Simulation summary

Task: estimate the r2SCAN result for CdZnSSe (P3m1) (-0.8% biaxial strain in the (0001) plane).
Answer: frequency of the lowest Γ-point optical mode (negative values denote imaginary frequencies) 25.56 cm⁻¹

Q: What does HSE06 give for Sc2HfIr2 (P-3m1) (+2.25% [11-20] uniaxial strain)?
A: The frequency of the lowest Γ-point optical mode (negative values denote imaginary frequencies) is 120.4 cm⁻¹.

Q: What does LDA give for scandium(III) telluride (Immm)?
A: The frequency of the lowest Γ-point optical mode (negative values denote imaginary frequencies) is 56.64 cm⁻¹.

Q: What does vdW-DF2 give for Sc4AsSe3 (Cmmm)?
A: The frequency of the lowest Γ-point optical mode (negative values denote imaginary frequencies) is 81.37 cm⁻¹.